Calculated properties

- hexafluoroacetylacetone (enol) adsorbed on bare Al(111), coverage 0.91 per nm², intact: r2SCAN+rVV10 (remark: some Bader basins are ill defined) sum of the net atomic Bader charges over the adsorbate -1.82 e
- CH$_{3}$CH$_{2}$CH$_{2}$CH on the Al/Ru-terminated (110) surface of RuAl: rev-vdW-DF2 (remark: some starts fell apart, so it may be short-lived) Bader net charge Q$_{ads}$ -0.58 e, ΔΦ (after minus before adsorption) at one adsorbate per 1.01 nm² -0.59 eV, highest harmonic wavenumber of the adsorbate 3017 cm⁻¹
- NH2NH adsorbed on Ir(100): rev-vdW-DF2 Bader net charge Q$_{ads}$ -0.14 e, ΔΦ (after minus before adsorption) at one adsorbate per 1.19 nm² -1.02 eV, highest harmonic wavenumber of the adsorbate 3343 cm⁻¹
- Rh(CH2CHCH2)(CO)2 adsorbed on Si-terminated MnP-type RhSi(011) (axes b < a < c) precovered with 3.8 N(CH3)2 per nm², 1.58 nm² cell: rev-vdW-DF2 Bader net charge Q$_{ads}$ -1.32 e, work function change upon adsorption, ΔΦ 0.15 eV, highest harmonic wavenumber of the adsorbate 3165 cm⁻¹
- CH$_{3}$CHOH on the (0001) face of ruthenium precovered by N,N′-dimethylacetamidinate at 3.1 per nm², 1.59 nm² cell, Me-amd: N,N'-dimethylacetamidinate: rev-vdW-DF2 Bader net charge Q$_{ads}$ -0.34 e, work function change upon adsorption, ΔΦ 0.06 eV, highest harmonic wavenumber of the adsorbate 3137 cm⁻¹
- SiH3Cl adsorbed on Si-terminated NbSi2(10-12) precovered with 7.8 CH3 per nm², 1.53 nm² cell: rev-vdW-DF2 (remark: the surface itself rearranges; the layer rearranges into a higher form than its reference, and a lower one may exist; may include a further rebuilding of the surface) Bader net charge Q$_{ads}$ -0.66 e, work function change upon adsorption, ΔΦ 0.29 eV, highest harmonic wavenumber of the adsorbate 2153 cm⁻¹
- OH adsorbed on Mo(321) already carrying 6.3 I adatoms per square nanometre, 1.11 nm² cell: rev-vdW-DF2 Bader net charge Q$_{ads}$ -0.59 e, work function change upon adsorption, ΔΦ -0.02 eV, highest harmonic wavenumber of the adsorbate 3611 cm⁻¹
- AlH(CH3) adsorbed on Al-terminated γ-TiAl(110) precovered with 4.4 N(CH3)2 per nm², 1.37 nm² cell: rev-vdW-DF2 (remark: the layer rearranges into a higher form than its reference, and a lower one may exist) Bader net charge Q$_{ads}$ -0.15 e, work function change upon adsorption, ΔΦ 0.00 eV, highest harmonic wavenumber of the adsorbate 2988 cm⁻¹